compound & system & method & remark & mean bond length ⟨r⟩ of the stretching bonds [Å] \\
\hline
α-cristobalite SiO2(101) with 4.9 single silanols per nm² & band of the O-H stretch of hydrogen-bonded OH bonded to Mo (one mode per cell) at the reacting site after the step O-MoCl3(OH)* + H2O → O-MoCl2(OH)2* + HCl (earlier: MoCl5 binds at O-H and loses Cl as HCl, then H2O replaces the grafted group's Cl with OH, releasing HCl), 1.6 nm² cell & rev-vdW-DF2 & the product may have lower forms & 1.010 \\